## BN* → B* + N* on Ir(111)
optB88-vdW//rev-vdW-DF2 results
remark: the same calculation in rev-vdW-DF2 missed its lab check
energy barrier for the surface reaction from the adsorbed initial state: 1.06 eV

## CH2C(C)CH(a) → CH2CCH(a) + C(a) on the ruthenium (10-11) surface
RPBE//rev-vdW-DF2 results
energy barrier for the surface reaction from the adsorbed initial state: 1.14 eV

## the reaction BBr2* → BBr* + Br* on Mo(321)
rev-vdW-DF2 results
remark: this method missed its lab check
energy barrier for the surface reaction from the adsorbed initial state: 0.04 eV

## O-transfer step from adsorbed CH3CO to the Rh(211) surface, CH3CO* → CH3C* + O*
rev-vdW-DF2 results
remark: this method missed its lab check
energy barrier for the surface reaction from the adsorbed initial state: 0.89 eV

## the reaction CH3CHCH2* → CH3CHCH* + H* on Mo/Si-terminated tetragonal MoSi2(110)
RPBE//rev-vdW-DF2 results
energy barrier for the surface reaction from the adsorbed initial state: 0.63 eV
E_TS − E(gas-phase reactant): 0.48 eV

## SiF4* dissociation into SiF3* and F* on the Si-terminated C49-TiSi2(021) surface (a < c < b)
optB88-vdW//rev-vdW-DF2 results
remark: the same calculation in rev-vdW-DF2 missed its lab check; DFT didn't follow the whole path
energy barrier for the surface reaction from the adsorbed initial state: 0.44 eV
E_TS − E(gas-phase reactant): 0.17 eV

## dissociation of adsorbed Pt(CO) into adsorbed Pt and CO on the Si-terminated (011) surface of PtSi (lattice parameters b < a < c)
optB88-vdW//rev-vdW-DF2 results
remark: the same calculation in rev-vdW-DF2 missed its lab check
energy barrier for the surface reaction from the adsorbed initial state: 1.51 eV

## elementary step CH3CHO* + * → CH3CO* + H* on CoSi2(111) with Si termination
RPBE//rev-vdW-DF2 results
energy barrier for the surface reaction from the adsorbed initial state: 0.66 eV
E_TS − E(gas-phase reactant): 0.48 eV

## elementary step CH3N(CH3)CH2CHN(CH3)CH3* + * → CH3N(CH3)CH2CHN(CH2)CH3* + H* on NiSi2(111) with Si termination
rev-vdW-DF2 results
remark: this method missed its lab check
energy barrier for the surface reaction from the adsorbed initial state: 1.05 eV

## H-transfer step from adsorbed CH2CHCH to the Cu(111) surface, CH2CHCH* → CH2CCH* + H*
rev-vdW-DF2 results
remark: this method missed its lab check
energy barrier for the surface reaction from the adsorbed initial state: 1.21 eV

## splitting of Al(CH3)2F* into Al(CH3)F* and CH3* on Al-terminated γ-TiAl(110)
r2SCAN+rVV10//rev-vdW-DF2 results
remark: the same calculation in rev-vdW-DF2 missed its lab check; the slab's lower magnetic state isn't used; the top lies below the separated reactants or products
energy barrier for the surface reaction from the adsorbed initial state: 0.09 eV
E_TS − E(gas-phase reactant): -1.57 eV

## splitting of CHCCHCHC* into CCHCHC* and CH* on the NbSi2(10-12) surface with silicon as the outermost layer
RPBE//rev-vdW-DF2 results
remark: the saddle has no imaginary mode on a rigid slab; the barrier may be too low, as DFT didn't follow the whole path
energy barrier for the surface reaction from the adsorbed initial state: 1.49 eV

## Co(CH2CCH2)* → Co* + CH2CCH2* on the Co(0001) surface
r2SCAN+rVV10//rev-vdW-DF2 results
remark: the same calculation in rev-vdW-DF2 missed its lab check; the program warned about an electronic state
energy barrier for the surface reaction from the adsorbed initial state: 0.69 eV

## reaction Rh(CH3C(O)CC(CH3)O)(acac)2* → Rh(acac)2* + CH3C(O)CC(CH3)O* on Al/Rh-terminated RhAl(110), acac: acetylacetonate
rev-vdW-DF2 results
remark: this method missed its lab check; the surface itself rearranges; close to its periodic image, so may depend on the cell's size; the barrier may be too low, as DFT didn't follow the whole path; the barrier may be far too high, as the path may not begin at the reactant's lowest pose; the saddle is mainly another motion than the bond's breaking
energy barrier for the surface reaction from the adsorbed initial state: 1.11 eV

## surface reaction CH3C(C)CH_ads → CH3CCH_ads + C_ads at the Al/Ni-terminated (110) surface of NiAl
RPBE//rev-vdW-DF2 results
energy barrier for the surface reaction from the adsorbed initial state: 1.07 eV

## H atom transfer from adsorbed SiH2 to the Si-terminated (112) surface of tetragonal WSi2, leaving SiH*
r2SCAN+rVV10//rev-vdW-DF2 results
remark: the same calculation in rev-vdW-DF2 missed its lab check; the barrier may be too low, as DFT didn't follow the whole path
energy barrier for the surface reaction from the adsorbed initial state: 0.63 eV

## conversion of star-type C4* to CCC* by loss of C* on the aluminum-terminated (110) face of Al3Ta, star-C4: three bare carbon atoms around a fourth
r2SCAN+rVV10//rev-vdW-DF2 results
remark: the same calculation in rev-vdW-DF2 missed its lab check
energy barrier for the surface reaction from the adsorbed initial state: 1.17 eV

## reaction RuCp2* → Ru(cyclo[CCHCHCHCH])(Cp)* + H* on Al-terminated RuAl(100)
optB88-vdW//rev-vdW-DF2 results
remark: the same calculation in rev-vdW-DF2 missed its lab check; the barrier may be too low, as DFT didn't follow the whole path
energy barrier for the surface reaction from the adsorbed initial state: 0.99 eV
E_TS − E(gas-phase reactant): 0.34 eV

## AlH(CH3)2I* → Al(CH3)2I* + H* on the Al-terminated θ-CuAl2(001) surface
rev-vdW-DF2 results
remark: this method missed its lab check
energy barrier for the surface reaction from the adsorbed initial state: 0.37 eV

## elementary step Co(CO)3(NO)* → Co(CO)2(NO)* + CO* on CoAl(110) with mixed Al/Co termination
rev-vdW-DF2 results
remark: this method missed its lab check
energy barrier for the surface reaction from the adsorbed initial state: 0.15 eV
E_TS − E(gas-phase reactant): -2.69 eV

## the reaction CCCH2CH(O)CC* → CCCH2CHO* + C2* on W(110)
optB88-vdW//rev-vdW-DF2 results
remark: the same calculation in rev-vdW-DF2 missed its lab check; the barrier may be too low, as DFT didn't follow the whole path
energy barrier for the surface reaction from the adsorbed initial state: 0.65 eV

## the reaction Sc(CH3CH(CH2)CH3)Br2* → Sc(CH3C(CH2)CH3)Br2* + H* on Al/Sc-terminated Al3Sc(111)
r2SCAN+rVV10//rev-vdW-DF2 results
remark: the same calculation in rev-vdW-DF2 missed its lab check; the barrier may be too low, as DFT didn't follow the whole path
energy barrier for the surface reaction from the adsorbed initial state: 0.62 eV

## CoSi(100), Co/Si-terminated: CN* → C* + N*
r2SCAN+rVV10//rev-vdW-DF2 results
remark: the same calculation in rev-vdW-DF2 missed its lab check; the slab's lower magnetic state isn't used
energy barrier for the surface reaction from the adsorbed initial state: 2.36 eV

## the reaction Ta((CH3)3CNH)N* → TaN* + (CH3)3CNH* on N-terminated ε-TaN(10-11)
rev-vdW-DF2 results
remark: this method missed its lab check; an earlier saddle may be higher
energy barrier for the surface reaction from the adsorbed initial state: 0.87 eV

## the reaction Ni(dmap)2* → Ni(CH3N(CH2)CH2CH(CH3)O)(dmap)* + H* on Ni(111), dmap: 1-dimethylamino-2-propoxide
r2SCAN+rVV10//rev-vdW-DF2 results
remark: the same calculation in rev-vdW-DF2 missed its lab check
energy barrier for the surface reaction from the adsorbed initial state: 0.89 eV
E_TS − E(gas-phase reactant): -2.09 eV

## the reaction MoO(OH)* → MoO* + OH* on Mo/N-terminated β-Mo2N(001)
r2SCAN+rVV10//rev-vdW-DF2 results
remark: the same calculation in rev-vdW-DF2 missed its lab check
energy barrier for the surface reaction from the adsorbed initial state: 1.56 eV

## elementary step SiH2I* + * → SiHI* + H* on Mo5Si3(110) with Si termination
r2SCAN+rVV10//rev-vdW-DF2 results
remark: the same calculation in rev-vdW-DF2 missed its lab check
energy barrier for the surface reaction from the adsorbed initial state: 0.76 eV

## the reaction CH2OH* → CHOH* + H* on Si/Ti-terminated Ti5Si3(0001)
optB88-vdW//rev-vdW-DF2 results
remark: the same calculation in rev-vdW-DF2 missed its lab check; the program warned about an electronic state; the barrier may be too low, as DFT didn't follow the whole path
energy barrier for the surface reaction from the adsorbed initial state: 1.03 eV

## decomposition of adsorbed SiH3CH3 to adsorbed SiH2CH3 and adsorbed H on silicon-terminated TiSi(210) (indexed with b < c < a)
optB88-vdW//rev-vdW-DF2 results
remark: the same calculation in rev-vdW-DF2 missed its lab check
energy barrier for the surface reaction from the adsorbed initial state: 0.28 eV
E_TS − E(gas-phase reactant): -0.81 eV

## formation of Al* and CH3CH(CH2)CH3* from Al(CH3CH(CH2)CH3)* over the Al-terminated (110) facet of Al3Ti
r2SCAN+rVV10//rev-vdW-DF2 results
remark: the same calculation in rev-vdW-DF2 missed its lab check
energy barrier for the surface reaction from the adsorbed initial state: 1.25 eV